{"compound": "Al6Ge5", "space_group": "R-3c", "method": "r2SCAN", "average electron effective mass [m0]": 0.21}